[r2SCAN+rVV10//rev-vdW-DF2] Ni(PF3)4 adsorbed on Al-terminated Ni2Al3(10-11) (remark: the same calculation in rev-vdW-DF2 missed its lab check on binding energies): harmonic free energy of adsorption at 10 Pa (200 °C) = 0.74 eV, harmonic free energy of adsorption at 10 Pa (300 °C) = 1.00 eV, harmonic free energy of adsorption at 10 Pa (400 °C) = 1.25 eV
[RPBE//rev-vdW-DF2] H2 adsorbed on Al/Ru-terminated RuAl(110) (remark: the same calculation in rev-vdW-DF2 missed its lab check on binding energies): harmonic free energy of adsorption at 10 Pa (200 °C) = 0.37 eV, harmonic free energy of adsorption at 10 Pa (300 °C) = 0.57 eV, harmonic free energy of adsorption at 10 Pa (400 °C) = 0.76 eV
[rev-vdW-DF2] Cu(P(CH3)3)(acac) adsorbed on Al/Cu-terminated η2-CuAl(001) (axes b < c < a), acac: acetylacetonate (remark: this method missed its lab check on binding energies): harmonic free energy of adsorption at 10 Pa (200 °C) = -1.81 eV, harmonic free energy of adsorption at 10 Pa (300 °C) = -1.51 eV, harmonic free energy of adsorption at 10 Pa (400 °C) = -1.22 eV